{"compound": "Cu2CdGeS2Te2", "space_group": "#5", "method": "r2SCAN", "hole mass (harmonic mean over directions) [m_e]": 0.213}